Relaxed structures from a DFT study of interstitial H near the interface of Si2N2O on Si(001)

They can include metastable forms and reference structures, such as a clean host or a free molecule. Learned potentials proposed many of the starting structures, and made any amorphous part.

A periodic cell (H9N50O25Si161, charge -1), relaxed in r2SCAN:
245
Lattice="11.5491 0 0 0 11.5491 0 -0.0578 0.2343 28.0609" pbc="T T T"
O 7.356 7.474 0.106
N 11.327 0.231 0.169
N 3.502 3.333 0.356
Si 9.494 3.91 0.721
Si 6.537 11.485 0.675
Si 1.383 0.333 0.893
Si 5.101 3.699 0.923
Si 5.891 7.629 0.868
Si 1.365 7.767 0.91
Si 9.7 0.098 0.986
Si 10.478 7.807 0.992
Si 2.076 4.022 1.139
Si 1.9 9.809 2.037
Si 5.816 1.811 2.106
Si 9.623 5.869 2.079
Si 5.961 9.645 2.097
Si 5.584 5.709 2.187
Si 9.527 2.062 2.251
Si 9.758 9.675 2.25
Si 1.673 2.086 2.411
Si 1.923 5.979 2.365
Si 7.644 5.815 3.445
Si 3.898 9.759 3.378
Si 3.808 1.919 3.486
Si 7.625 1.991 3.592
Si 11.475 5.775 3.597
Si 7.786 9.62 3.567
Si 0.095 9.751 3.614
Si 11.362 2.044 3.742
Si 3.825 5.929 3.692
Si 3.829 0.047 4.885
Si 3.833 3.883 4.871
Si 7.671 3.94 4.898
Si 7.682 7.706 4.909
Si 11.537 7.768 4.913
Si 3.866 7.899 4.914
Si 7.699 11.583 4.91
Si 11.513 0.077 5.012
Si 11.477 3.949 5.05
Si 1.927 0.074 6.297
Si 5.758 0.064 6.257
Si 1.928 3.897 6.274
Si 5.744 3.94 6.251
Si 9.542 3.939 6.338
Si 1.925 7.789 6.273
Si 5.77 7.806 6.296
Si 9.607 7.753 6.288
Si 9.579 11.598 6.334
Si 5.763 2.012 7.612
Si 1.942 5.831 7.614
Si 5.737 5.849 7.634
Si 1.925 1.999 7.655
Si 9.579 1.998 7.668
Si 9.588 5.85 7.682
Si 1.901 9.701 7.659
Si 5.764 9.724 7.662
Si 9.576 9.675 7.679
Si -0.02 2.004 8.997
Si 3.849 2.026 8.999
Si 7.658 2.01 9.019
Si 0.008 5.808 8.98
Si 3.827 5.82 9.015
Si 7.654 5.839 9.02
Si 3.834 9.721 9.023
Si 7.66 9.726 9.05
Si 11.527 9.694 9.018
Si 0.009 7.727 10.325
Si 3.83 7.759 10.333
Si -0.022 0.095 10.364
Si 3.853 0.128 10.373
Si 7.646 0.116 10.408
Si -0.008 3.907 10.394
Si 3.836 3.911 10.419
Si 7.655 3.916 10.408
Si 7.647 7.769 10.353
Si 9.614 7.73 11.636
Si 9.603 0.114 11.722
Si 1.916 0.173 11.71
Si 5.727 7.731 11.71
Si 1.923 7.767 11.701
Si 5.733 0.176 11.798
Si 5.746 3.844 11.806
Si 1.899 3.904 11.796
Si 9.605 3.889 11.756
Si 9.622 9.661 12.942
Si 5.698 9.695 12.973
Si 1.91 9.757 12.958
Si 5.755 5.805 13.097
Si 1.929 5.871 13.113
Si 9.58 5.855 13.055
Si 1.841 2.008 13.23
Si 9.623 1.983 13.183
Si 5.575 2.022 13.323
Si 7.665 9.545 14.204
Si 3.785 9.711 14.341
Si -0.003 9.828 14.277
Si 11.498 5.981 14.39
Si 7.668 1.94 14.474
Si 3.868 5.816 14.504
Si 7.679 5.769 14.463
Si 11.488 2.037 14.675
Si 3.41 2.001 15.013
Si 7.664 11.383 15.58
Si 7.603 7.742 15.723
Si 3.779 7.815 15.716
Si -0.017 7.994 15.658
Si 0.021 4.173 15.846
H 2.109 1.95 15.941
Si 7.828 3.869 15.885
Si 11.442 11.5 15.933
Si 3.821 11.409 15.953
Si 3.83 4.077 16.123
Si 9.561 8.219 16.902
Si 5.875 10.673 16.897
Si 1.851 7.871 17.084
Si 5.66 8.169 17.059
Si 5.912 3.683 17.222
Si 9.372 11.118 17.152
Si 9.747 4.415 17.306
Si 1.82 4.659 17.333
Si 1.835 11.1 17.253
O 9.294 1.002 18.004
N 1.678 6.317 18.039
N 1.885 9.437 17.992
N 9.103 9.589 18.05
N 6.09 2.196 18.264
H 10.075 3.353 18.284
O 5.324 7.262 18.435
O 1.505 3.522 18.506
Si 9.77 6.578 18.457
N 1.925 0.652 18.615
N 6.327 4.694 18.636
Si 6.16 0.494 18.716
N 8.261 7.152 19.093
Si 1.732 2.205 19.409
Si 5.511 5.974 19.424
Si 8.855 1.454 19.483
Si 6.647 3.26 19.507
Si 8.3 8.848 19.471
N 4.859 11.214 19.604
Si 3.315 0.341 19.706
Si 1.11 6.561 19.684
N 11.014 7.047 19.653
Si 1.65 9.455 19.69
N 7.501 0.475 19.877
H 7.922 6.673 19.921
O 6.817 9.382 19.939
N 3.374 2.049 19.967
N 8.247 3.01 19.973
N 4.113 5.136 20.001
O 0.076 9.664 20.052
N 2.102 7.912 20.352
O 10.124 1.163 20.451
N 2.527 10.623 20.612
Si 4.12 3.41 20.66
Si 10.842 8.402 20.725
Si 5.51 10.011 20.742
O 5.712 3.118 20.849
N 1.337 5.317 20.788
O 6.272 6.474 20.839
N 0.81 2.487 20.938
N 9.223 8.787 20.947
Si 2.999 5.472 21.242
N 4.726 8.591 21.438
Si 7.493 0.336 21.59
Si 10.85 2.066 21.59
Si 8.435 3.263 21.683
O 10.046 3.493 21.794
Si 1.34 3.902 21.78
Si 3.073 8.128 21.81
N 3.057 3.876 21.876
N 6.026 11.133 21.989
H 7.695 4.437 22.127
Si 5.907 7.454 22.108
O -0.027 8.192 22.193
Si 2.42 10.774 22.281
N 8.711 10.978 22.343
N 8.035 1.771 22.495
N 3.053 6.579 22.521
Si 8.68 9.294 22.483
O 3.609 11.722 22.739
N 7.165 8.478 22.755
O 1.072 11.418 22.847
N 2.589 9.255 22.994
Si 5.133 0.319 23.22
N 10.751 1.421 23.217
Si 9.135 0.717 23.41
N 5.17 2.03 23.387
H 6.046 2.534 23.399
N 0.805 4.259 23.438
N 5.379 6.388 23.47
H 6.775 8.827 23.632
Si 11.095 8.074 23.75
Si 0.81 1.082 23.89
O 7.945 6.061 23.868
N 10.53 6.497 23.941
N 9.73 9.124 23.921
N 2.199 2.12 23.962
Si 3.773 5.972 23.992
Si 3.874 2.604 24.299
N 3.495 4.312 24.444
Si 11.315 5.099 24.424
Si 6.524 5.967 24.614
Si 2.192 9.36 24.647
Si 1.889 3.673 24.667
Si 9.207 5.941 24.825
N 5.407 11.35 24.818
N 0.874 8.218 24.853
N 8.519 11.566 24.908
N 9.869 4.35 25.017
H 1.78 10.695 24.958
H 5.212 10.406 25.124
O 6.548 4.465 25.226
Si 9.203 10.035 25.284
N 3.205 6.783 25.412
O 0.563 0.716 25.455
O 3.454 9.297 25.741
O 6.434 7.108 25.782
N 0.663 5.535 25.878
Si 1.508 6.983 25.878
N 4.125 2.073 25.969
Si 5.413 0.969 26.07
N 6.858 1.952 26.146
O 8.075 9.19 26.115
O 8.916 6.683 26.244
N 9.789 1.738 26.326
N 1.629 3.241 26.336
O 10.412 10.49 26.286
Si 8.253 0.979 26.37
Si 9.758 3.433 26.447
Si 10.975 0.478 26.545
Si 6.872 3.62 26.599
Si 7.7 7.703 26.608
Si 3.549 7.942 26.652
Si 2.94 2.434 27.144
Si 0.794 4.421 27.259
N 8.366 3.882 27.365
N 1.988 7.671 27.395
O 5.443 11.653 27.46
O 5.779 4.237 27.578
H 10.02 8.184 27.64
N 10.785 3.981 27.696
O 4.716 8.023 27.732
O 2.405 1.013 27.787
N 8.138 0.286 28.005

A periodic cell (H9N50O25Si161, charge -1), relaxed in r2SCAN:
245
Lattice="11.5491 0 0 0 11.5491 0 -0.0578 0.2343 28.0609" pbc="T T T"
O 7.355 7.467 0.104
N 11.327 0.232 0.17
N 3.503 3.337 0.356
Si 9.493 3.912 0.719
Si 6.536 11.486 0.674
Si 1.383 0.336 0.892
Si 5.102 3.701 0.919
Si 5.891 7.628 0.865
Si 1.369 7.77 0.907
Si 9.701 0.1 0.986
Si 10.481 7.808 0.989
Si 2.077 4.026 1.138
Si 1.903 9.812 2.034
Si 5.817 1.813 2.102
Si 9.626 5.87 2.076
Si 5.964 9.644 2.094
Si 9.528 2.064 2.249
Si 5.587 5.709 2.186
Si 9.76 9.675 2.248
Si 1.675 2.09 2.409
Si 1.927 5.982 2.362
Si 7.648 5.815 3.442
Si 3.902 9.759 3.375
Si 3.811 1.921 3.482
Si 7.626 1.992 3.588
Si 11.479 5.776 3.593
Si 7.789 9.619 3.565
Si 0.098 9.751 3.61
Si 11.364 2.046 3.738
Si 3.829 5.93 3.69
Si 3.834 0.049 4.88
Si 3.837 3.883 4.868
Si 7.676 3.939 4.894
Si 7.687 7.705 4.907
Si -0.007 7.767 4.907
Si 3.872 7.899 4.911
Si 7.702 11.584 4.904
Si 11.518 0.079 5.005
Si 11.481 3.95 5.046
Si 5.748 3.941 6.248
Si 1.931 0.075 6.29
Si 5.762 0.064 6.252
Si 1.932 3.898 6.27
Si 9.547 3.939 6.333
Si 1.93 7.787 6.267
Si 5.775 7.805 6.295
Si 9.614 7.75 6.283
Si 9.584 11.601 6.324
Si 1.928 1.999 7.649
Si 5.768 2.012 7.607
Si 1.946 5.831 7.61
Si 5.742 5.846 7.635
Si 1.905 9.701 7.649
Si 9.588 1.997 7.661
Si 9.596 5.846 7.681
Si 5.769 9.726 7.658
Si 9.587 9.677 7.663
Si -0.013 2.003 8.995
Si 3.854 2.027 8.991
Si 7.665 2.01 9.011
Si 0.016 5.805 8.978
Si 3.83 5.823 9.012
Si 7.663 5.843 9.019
Si -0.017 9.692 9.007
Si 3.835 9.714 9.014
Si 7.675 9.72 9.034
Si 0.01 7.73 10.314
Si 3.83 7.76 10.333
Si 7.651 7.774 10.349
Si -0.009 0.09 10.355
Si 3.845 0.125 10.358
Si 7.678 0.11 10.39
Si 0.008 3.904 10.396
Si 3.826 3.91 10.414
Si 7.674 3.913 10.403
Si 9.619 7.732 11.629
Si 5.749 0.114 11.747
Si 9.624 0.109 11.723
Si 1.919 0.162 11.716
Si 5.733 7.723 11.702
Si 1.916 7.753 11.691
Si 1.904 3.912 11.816
Si 5.751 3.903 11.777
Si 9.623 3.9 11.759
Si 9.63 9.659 12.945
Si 1.917 9.739 12.95
Si 5.695 9.672 12.984
Si 5.709 5.826 13.12
Si 1.962 5.881 13.127
Si 9.58 5.866 13.057
Si 1.92 1.997 13.244
Si 5.751 2.006 13.193
Si 9.675 1.986 13.177
Si 7.671 9.547 14.204
Si 0.008 9.83 14.274
Si 7.663 5.782 14.445
Si 11.51 5.994 14.377
Si 3.775 9.667 14.354
Si 7.74 1.946 14.512
Si 3.852 1.955 14.637
Si 3.847 5.67 14.565
Si -0.009 2.053 14.685
Si 7.655 11.375 15.593
Si 3.768 7.738 15.689
Si 7.597 7.745 15.726
Si -0.015 8.001 15.662
Si 7.805 3.904 15.887
Si 0.003 4.203 15.852
Si 3.8 11.443 15.886
Si 11.443 11.502 15.933
Si 3.721 3.689 16.315
Si 9.558 8.222 16.901
Si 5.836 10.682 16.887
Si 5.631 8.159 17.039
Si 1.861 7.873 17.081
Si 5.897 3.631 17.221
Si 9.368 11.124 17.162
H 3.396 2.49 17.251
Si 9.722 4.423 17.297
Si 1.831 11.12 17.253
Si 1.786 4.665 17.361
O 9.303 1.004 18.015
N 1.658 6.335 18.049
N 1.909 9.456 17.981
N 9.099 9.593 18.05
N 6.145 2.172 18.269
H 10.039 3.352 18.265
O 5.319 7.259 18.425
O 1.397 3.54 18.543
Si 9.762 6.583 18.46
N 1.897 0.653 18.625
N 6.309 4.678 18.625
Si 6.166 0.484 18.722
N 8.252 7.159 19.088
Si 1.708 2.217 19.412
Si 5.5 5.966 19.408
Si 8.853 1.454 19.494
Si 6.651 3.257 19.507
Si 8.291 8.853 19.47
N 4.851 11.224 19.608
Si 3.304 0.353 19.706
Si 1.097 6.569 19.693
N 10.999 7.047 19.664
Si 1.651 9.464 19.681
N 7.51 0.459 19.883
H 7.906 6.677 19.912
O 6.804 9.382 19.93
N 3.351 2.055 19.972
N 8.246 3.011 19.989
N 4.1 5.137 19.993
O 0.071 9.664 20.029
N 2.094 7.921 20.35
O 10.121 1.168 20.465
N 2.522 10.629 20.611
Si 4.11 3.414 20.654
Si 10.835 8.412 20.721
Si 5.501 10.014 20.741
O 5.701 3.112 20.839
N 1.329 5.327 20.799
O 6.26 6.468 20.827
N 9.216 8.799 20.943
N 0.804 2.487 20.96
Si 2.993 5.477 21.24
N 4.721 8.592 21.434
Si 7.493 0.33 21.595
Si 10.843 2.071 21.606
Si 8.427 3.262 21.697
O 10.037 3.497 21.816
Si 1.337 3.906 21.785
Si 3.068 8.134 21.807
N 3.055 3.883 21.877
N 6.023 11.13 21.991
H 7.678 4.429 22.141
Si 5.902 7.45 22.097
O -0.034 8.212 22.191
Si 2.417 10.779 22.28
N 8.709 10.975 22.354
N 8.029 1.766 22.503
N 3.052 6.585 22.519
Si 8.675 9.292 22.485
N 7.16 8.473 22.747
O 3.606 11.727 22.738
O 1.069 11.42 22.851
N 2.588 9.261 22.993
Si 5.13 0.32 23.218
N 10.746 1.421 23.23
Si 9.13 0.716 23.418
N 5.17 2.031 23.387
H 6.046 2.534 23.397
N 0.806 4.263 23.444
N 5.378 6.386 23.465
H 6.766 8.819 23.623
Si 11.093 8.079 23.749
Si 0.808 1.084 23.894
O 7.945 6.064 23.864
N 10.531 6.499 23.938
N 9.722 9.12 23.925
N 2.199 2.121 23.965
Si 3.771 5.974 23.987
Si 3.874 2.606 24.297
N 3.496 4.314 24.444
Si 11.316 5.103 24.428
Si 6.523 5.968 24.608
Si 2.193 9.364 24.645
Si 1.89 3.674 24.667
Si 9.208 5.944 24.822
N 5.404 11.353 24.818
N 0.874 8.223 24.851
N 8.513 11.565 24.916
N 9.869 4.354 25.018
H 1.784 10.7 24.961
H 5.214 10.407 25.124
O 6.55 4.467 25.223
Si 9.199 10.034 25.288
N 3.204 6.785 25.409
O 0.566 0.717 25.461
O 3.458 9.298 25.738
O 6.432 7.109 25.777
N 0.658 5.544 25.884
Si 1.508 6.989 25.877
N 4.125 2.076 25.97
Si 5.412 0.971 26.07
N 6.857 1.954 26.149
O 8.072 9.192 26.122
O 8.915 6.685 26.241
N 9.788 1.74 26.328
N 1.629 3.247 26.337
O 10.41 10.49 26.287
Si 8.252 0.981 26.374
Si 9.758 3.434 26.446
Si 10.973 0.479 26.546
Si 6.872 3.623 26.597
Si 7.697 7.702 26.606
Si 3.551 7.944 26.648
Si 2.94 2.438 27.143
Si 0.793 4.426 27.259
N 8.365 3.884 27.365
N 1.991 7.676 27.392
O 5.442 11.654 27.46
O 5.779 4.242 27.576
H 10.024 8.182 27.637
N 10.785 3.981 27.697
O 4.717 8.023 27.73
O 2.406 1.017 27.786
N 8.138 0.287 28.008

A periodic cell (H9N50O25Si161, net moment 1 μB), relaxed in r2SCAN:
245
Lattice="11.5491 0 0 0 11.5491 0 -0.0578 0.2343 28.0609" pbc="T T T"
O 7.356 7.468 0.103
N 11.325 0.234 0.171
N 3.501 3.331 0.362
Si 9.492 3.912 0.72
Si 6.537 11.483 0.671
Si 1.383 0.333 0.891
Si 5.101 3.698 0.921
Si 5.893 7.625 0.866
Si 1.368 7.767 0.911
Si 9.7 0.097 0.985
Si 10.482 7.803 0.99
Si 2.076 4.022 1.142
Si 1.903 9.807 2.035
Si 5.818 1.807 2.101
Si 9.626 5.866 2.078
Si 5.966 9.64 2.094
Si 9.529 2.06 2.249
Si 5.589 5.704 2.186
Si 9.76 9.67 2.246
Si 1.676 2.082 2.411
Si 1.929 5.978 2.364
Si 7.649 5.805 3.442
Si 3.904 9.75 3.373
Si 3.812 1.909 3.481
Si 7.628 1.981 3.588
Si 11.48 5.764 3.591
Si 7.791 9.609 3.564
Si 0.098 9.74 3.609
Si 11.364 2.032 3.739
Si 3.832 5.92 3.69
Si 3.841 3.871 4.865
Si 7.678 3.928 4.892
Si 7.69 7.693 4.906
Si -0.004 7.754 4.904
Si 3.875 7.888 4.91
Si 3.836 11.585 4.88
Si 7.705 11.57 4.905
Si 11.518 0.064 5.008
Si 11.484 3.937 5.043
Si 5.751 3.925 6.245
Si 1.934 0.057 6.29
Si 1.936 3.881 6.265
Si 9.55 3.922 6.33
Si 9.618 7.732 6.281
Si 1.933 7.771 6.263
Si 5.778 7.79 6.292
Si 5.766 11.596 6.251
Si 9.585 11.579 6.329
Si 1.932 1.982 7.645
Si 5.773 1.996 7.602
Si 1.95 5.814 7.604
Si 5.746 5.83 7.631
Si 1.909 9.681 7.647
Si 9.592 1.98 7.657
Si 9.601 5.828 7.678
Si 5.774 9.707 7.657
Si 9.592 9.65 7.669
Si -0.009 1.982 8.989
Si 3.858 2.004 8.984
Si 7.67 1.989 9.005
Si 0.022 5.785 8.975
Si 3.833 5.802 9.006
Si 7.667 5.82 9.015
Si -0.009 9.67 9.011
Si 3.84 9.691 9.011
Si 7.678 9.686 9.037
Si 0.011 7.704 10.317
Si 3.833 7.734 10.331
Si 3.854 0.102 10.35
Si 0.009 3.882 10.389
Si 3.832 3.888 10.404
Si 7.685 3.892 10.397
Si 7.649 7.738 10.361
Si 0 11.621 10.353
Si 7.698 11.632 10.375
Si 9.621 7.712 11.635
Si 1.932 0.141 11.711
Si 1.922 7.742 11.691
Si 5.721 7.683 11.718
Si 5.77 11.614 11.72
Si 9.636 11.641 11.72
Si 1.909 3.878 11.804
Si 5.759 3.86 11.764
Si 9.63 3.88 11.759
Si 9.634 9.643 12.942
Si 5.706 9.641 12.983
Si 1.916 9.724 12.952
Si 5.728 5.764 13.133
Si 9.573 5.844 13.06
Si 1.911 5.85 13.108
Si 1.937 1.974 13.245
Si 5.809 1.951 13.156
Si 9.699 1.97 13.175
Si 7.679 9.524 14.204
Si 3.781 9.655 14.34
Si 0.007 9.826 14.274
Si 11.489 5.99 14.396
Si 7.769 1.921 14.512
Si 3.806 5.738 14.531
Si 7.672 5.757 14.47
Si 3.918 1.906 14.576
Si 0.015 2.038 14.692
Si 7.668 11.354 15.588
Si 7.602 7.731 15.733
Si 3.765 7.76 15.733
Si -0.023 8.005 15.668
Si 7.815 3.872 15.902
Si 0.012 4.19 15.856
Si 3.819 11.428 15.883
Si 11.446 11.497 15.937
Si 3.777 3.828 16.116
H 2.917 2.728 16.77
Si 9.556 8.216 16.915
Si 5.853 10.678 16.892
Si 1.842 7.906 17.098
Si 5.649 8.162 17.055
Si 5.888 3.627 17.225
Si 1.836 11.139 17.25
Si 9.37 11.119 17.167
Si 9.738 4.414 17.329
Si 1.771 4.737 17.379
O 9.288 1.006 18.004
N 1.907 9.483 17.987
N 1.64 6.374 18.071
N 9.096 9.589 18.053
N 6.096 2.175 18.27
H 10.083 3.345 18.29
O 5.319 7.265 18.431
O 1.472 3.586 18.541
Si 9.764 6.586 18.482
N 1.922 0.697 18.597
N 6.286 4.679 18.615
Si 6.16 0.481 18.728
N 8.248 7.16 19.095
Si 1.72 2.246 19.417
Si 5.497 5.974 19.419
Si 8.85 1.459 19.488
Si 6.637 3.259 19.507
Si 8.286 8.856 19.479
N 4.846 11.226 19.607
Si 3.307 0.372 19.708
Si 1.09 6.598 19.728
N 10.992 7.061 19.681
Si 1.641 9.488 19.691
N 7.505 0.471 19.879
H 7.9 6.682 19.922
O 6.798 9.391 19.924
N 3.367 2.08 19.957
N 8.237 3.018 19.969
N 4.096 5.152 20
O 0.058 9.678 20.021
O 10.125 1.178 20.449
N 2.088 7.947 20.363
N 2.501 10.665 20.607
Si 4.112 3.432 20.666
Si 10.826 8.434 20.732
Si 5.5 10.02 20.748
O 5.703 3.13 20.846
N 1.327 5.343 20.809
O 6.263 6.475 20.829
N 0.804 2.507 20.944
N 9.206 8.809 20.949
Si 2.992 5.49 21.252
N 4.719 8.598 21.433
Si 7.491 0.341 21.596
Si 10.843 2.081 21.595
Si 8.426 3.274 21.684
O 10.037 3.508 21.789
Si 1.333 3.919 21.795
Si 3.069 8.149 21.821
N 3.051 3.894 21.881
N 6.021 11.142 21.988
H 7.683 4.447 22.121
Si 5.9 7.456 22.104
O -0.035 8.239 22.196
Si 2.414 10.801 22.283
N 8.709 10.988 22.35
N 8.032 1.78 22.491
N 3.048 6.599 22.527
Si 8.669 9.304 22.494
O 3.606 0.207 22.711
N 7.153 8.486 22.75
O 1.064 11.433 22.854
N 2.595 9.285 22.997
Si 5.127 0.337 23.216
N 10.745 1.438 23.22
Si 9.13 0.729 23.416
N 5.168 2.048 23.386
H 6.047 2.546 23.424
N 0.801 4.269 23.445
N 5.376 6.391 23.464
H 6.763 8.822 23.632
Si 11.092 8.092 23.755
Si 0.805 1.099 23.896
O 7.942 6.07 23.858
N 10.532 6.511 23.935
N 9.717 9.13 23.928
N 2.196 2.134 23.964
Si 3.771 5.984 23.996
Si 3.871 2.616 24.303
N 3.492 4.324 24.447
Si 11.314 5.114 24.43
Si 6.524 5.974 24.609
Si 1.887 3.686 24.675
Si 2.193 9.38 24.653
Si 9.205 5.954 24.817
N 5.395 11.362 24.811
N 0.876 8.234 24.851
N 8.512 11.577 24.912
N 9.867 4.364 25.015
H 1.783 10.716 24.966
H 5.218 10.413 25.114
O 6.549 4.473 25.224
Si 9.194 10.045 25.291
N 3.205 6.796 25.412
O 0.559 0.729 25.459
O 3.455 9.309 25.746
O 6.431 7.119 25.773
N 0.664 5.547 25.88
Si 1.508 6.997 25.878
N 4.122 2.081 25.971
Si 5.41 0.975 26.071
N 6.854 1.959 26.148
O 8.066 9.203 26.123
O 8.914 6.697 26.234
N 9.786 1.749 26.328
N 1.628 3.25 26.341
O 10.407 10.5 26.286
Si 8.25 0.989 26.374
Si 9.755 3.444 26.445
Si 10.97 0.488 26.547
Si 6.869 3.628 26.599
Si 7.695 7.711 26.605
Si 3.55 7.953 26.654
Si 2.937 2.437 27.146
Si 0.792 4.43 27.262
N 8.363 3.891 27.366
N 1.989 7.68 27.395
O 5.444 11.652 27.456
O 5.774 4.243 27.576
H 10.027 8.176 27.637
N 10.783 3.99 27.695
O 4.717 8.025 27.734
O 2.403 1.014 27.784
N 8.138 0.289 28.006

A periodic cell (H9N50O25Si161, net moment 1 μB), relaxed in r2SCAN:
245
Lattice="11.5491 0 0 0 11.5491 0 -0.0578 0.2343 28.0609" pbc="T T T"
O 7.358 7.47 0.108
N 11.325 0.232 0.17
N 3.501 3.332 0.358
Si 9.492 3.911 0.716
Si 6.537 11.483 0.673
Si 1.381 0.333 0.892
Si 5.101 3.699 0.92
Si 5.893 7.627 0.867
Si 1.365 7.766 0.908
Si 9.699 0.098 0.984
Si 10.478 7.807 0.989
Si 2.075 4.022 1.137
Si 1.899 9.808 2.033
Si 5.815 1.81 2.103
Si 9.622 5.869 2.074
Si 5.962 9.643 2.096
Si 9.525 2.063 2.247
Si 5.585 5.707 2.186
Si 9.757 9.674 2.247
Si 1.672 2.086 2.409
Si 1.922 5.979 2.362
Si 7.645 5.814 3.442
Si 3.897 9.758 3.372
Si 3.807 1.918 3.48
Si 7.625 1.99 3.587
Si 11.473 5.773 3.591
Si 7.787 9.618 3.564
Si 0.094 9.749 3.609
Si 11.36 2.043 3.737
Si 3.825 5.928 3.687
Si 3.828 0.046 4.878
Si 3.832 3.881 4.864
Si 7.672 3.938 4.892
Si 7.684 7.704 4.905
Si 11.537 7.765 4.904
Si 3.864 7.897 4.906
Si 7.699 11.582 4.905
Si 11.512 0.076 5.005
Si 11.476 3.947 5.043
Si 5.757 0.061 6.247
Si 5.743 3.939 6.242
Si 1.926 0.072 6.289
Si 1.927 3.896 6.265
Si 9.543 3.937 6.331
Si 1.923 7.786 6.264
Si 5.767 7.804 6.286
Si 9.611 7.75 6.282
Si 9.58 11.597 6.327
Si 1.921 1.998 7.645
Si 5.761 2.011 7.598
Si 1.939 5.829 7.604
Si 5.734 5.847 7.624
Si 1.898 9.699 7.648
Si 9.583 1.997 7.659
Si 9.594 5.846 7.677
Si 5.761 9.722 7.651
Si 9.585 9.674 7.67
Si -0.019 2.003 8.993
Si 3.848 2.025 8.984
Si 7.655 2.008 9.002
Si 0.012 5.805 8.977
Si 3.823 5.824 9.003
Si 7.654 5.846 9.004
Si -0.017 9.694 9.017
Si 3.829 9.713 9.009
Si 7.664 9.711 9.029
Si 0.009 7.726 10.319
Si 3.827 7.757 10.327
Si 7.65 7.766 10.348
Si -0.014 0.098 10.364
Si 3.837 0.125 10.351
Si 7.672 0.105 10.374
Si -0.004 3.903 10.393
Si 3.818 3.91 10.401
Si 7.67 3.918 10.382
Si 9.616 7.729 11.631
Si 5.739 0.107 11.736
Si 9.605 0.103 11.716
Si 1.922 0.169 11.722
Si 9.603 3.898 11.75
Si 5.727 7.725 11.699
Si 1.922 7.767 11.694
Si 1.9 3.911 11.807
Si 5.741 3.899 11.761
Si 9.626 9.655 12.941
Si 1.907 9.75 12.957
Si 5.703 9.674 12.98
Si 5.795 2.002 13.145
Si 5.757 5.818 13.108
Si 1.924 5.88 13.115
Si 9.581 5.859 13.053
Si 1.843 2.012 13.24
Si 9.615 1.983 13.154
Si 7.672 9.539 14.204
Si 3.782 9.709 14.335
Si -0.003 9.828 14.278
Si 11.495 5.988 14.391
Si 7.709 1.935 14.528
Si 3.861 5.825 14.502
Si 7.685 5.776 14.466
Si 11.46 2.043 14.657
Si 3.259 2.007 15.166
Si 7.665 11.364 15.592
Si 7.606 7.745 15.733
Si 3.777 7.82 15.727
Si -0.019 7.997 15.662
Si 0.015 4.18 15.844
Si 7.829 3.889 15.901
Si 11.442 11.505 15.928
Si 3.821 11.386 15.964
H 2.033 1.966 16.08
Si 3.834 4.106 16.142
Si 9.563 8.221 16.911
Si 5.878 10.675 16.918
Si 1.844 7.871 17.092
Si 5.66 8.17 17.067
Si 5.917 3.684 17.239
Si 9.376 11.121 17.166
Si 9.752 4.418 17.319
Si 1.811 4.671 17.346
Si 1.828 11.089 17.27
O 9.29 1.008 18.004
N 1.67 6.322 18.045
N 1.875 9.435 17.999
N 9.106 9.592 18.054
N 6.091 2.2 18.268
H 10.081 3.347 18.284
O 5.323 7.262 18.435
O 1.506 3.518 18.498
Si 9.772 6.583 18.469
N 1.926 0.652 18.613
N 6.329 4.699 18.64
Si 6.16 0.5 18.733
N 8.259 7.157 19.091
Si 1.731 2.207 19.416
Si 5.51 5.977 19.433
Si 8.857 1.457 19.49
Si 6.651 3.265 19.516
Si 8.299 8.851 19.481
N 4.859 11.214 19.608
Si 3.314 0.341 19.715
Si 1.107 6.564 19.699
N 11.012 7.048 19.661
Si 1.644 9.455 19.702
N 7.503 0.479 19.881
H 7.916 6.676 19.918
O 6.814 9.386 19.933
N 3.376 2.051 19.961
N 8.251 3.015 19.975
N 4.112 5.136 20.001
O 0.068 9.663 20.051
O 10.13 1.163 20.448
N 2.1 7.913 20.357
N 2.521 10.626 20.613
Si 4.12 3.41 20.664
Si 10.838 8.404 20.735
N 1.338 5.313 20.789
O 6.275 6.477 20.84
Si 5.511 10.011 20.751
N 0.811 2.486 20.937
O 5.713 3.119 20.851
N 9.218 8.786 20.952
Si 3 5.471 21.246
N 4.726 8.589 21.438
Si 7.496 0.337 21.597
Si 10.852 2.063 21.594
Si 8.44 3.266 21.691
O 10.052 3.493 21.792
Si 1.341 3.899 21.786
Si 3.075 8.128 21.817
N 3.058 3.875 21.877
N 6.029 11.135 21.991
H 7.7 4.44 22.13
Si 5.907 7.454 22.116
O -0.026 8.198 22.197
Si 2.421 10.776 22.286
N 8.716 10.979 22.344
N 8.04 1.772 22.496
N 3.053 6.578 22.523
Si 8.679 9.295 22.492
O 3.611 11.731 22.722
N 7.161 8.483 22.758
O 1.072 11.418 22.849
N 2.594 9.258 22.998
Si 5.132 0.322 23.221
N 10.754 1.421 23.219
Si 9.138 0.716 23.415
N 5.17 2.034 23.386
H 6.049 2.533 23.42
N 0.805 4.257 23.438
N 5.379 6.387 23.471
H 6.77 8.834 23.634
Si 11.096 8.076 23.756
Si 0.812 1.082 23.895
O 7.944 6.063 23.867
N 10.53 6.498 23.939
N 9.729 9.124 23.925
N 2.2 2.121 23.962
Si 3.773 5.972 23.996
Si 3.874 2.605 24.302
N 3.494 4.312 24.445
Si 11.315 5.099 24.423
Si 6.524 5.966 24.616
Si 1.888 3.674 24.67
Si 2.194 9.362 24.653
Si 9.207 5.942 24.824
N 5.4 11.35 24.817
N 0.876 8.22 24.855
N 8.517 11.565 24.909
N 9.868 4.35 25.014
H 1.785 10.7 24.959
H 5.209 10.404 25.122
O 6.548 4.462 25.223
Si 9.201 10.034 25.289
N 3.207 6.785 25.413
O 0.564 0.714 25.458
O 3.456 9.298 25.746
O 6.433 7.105 25.784
N 0.666 5.533 25.875
Si 1.51 6.983 25.879
N 4.125 2.073 25.971
Si 5.411 0.967 26.072
N 6.856 1.95 26.146
O 8.073 9.19 26.118
O 8.917 6.683 26.244
N 9.788 1.738 26.325
N 1.628 3.239 26.337
O 10.41 10.49 26.289
Si 8.252 0.979 26.371
Si 9.757 3.432 26.444
Si 10.973 0.478 26.546
Si 6.87 3.618 26.597
Si 7.699 7.701 26.609
Si 3.551 7.942 26.655
Si 2.939 2.432 27.145
Si 0.792 4.42 27.257
N 8.364 3.882 27.363
N 1.989 7.669 27.395
O 5.442 11.649 27.461
O 5.778 4.237 27.576
H 10.021 8.184 27.637
N 10.783 3.982 27.694
O 4.717 8.021 27.735
O 2.406 1.011 27.788
N 8.138 0.285 28.006
